{"compound": "wurtzite SeZn", "space_group": "P6₃mc", "experiment": "density = 5.28 g/cm³ (wurtzite), a = 3.996, c = 6.53 Å (hexagonal)", "method": "PBE+D3(BJ)", "density [g/cm³]": 5.309, "mean distance to the nearest neighbour [Å]": 2.447, "lattice constant a [Å]": 3.987, "lattice constant c [Å]": 6.559, "shortest distance from Zn to another atom [Å]": 2.447}
{"compound": "Nb₂Ru₉Ta", "space_group": "Cmmm", "system": "(100) biaxial strain, ε = +0.8%", "method": "DFT-PBEsol", "volume [Å³ per atom]": 14}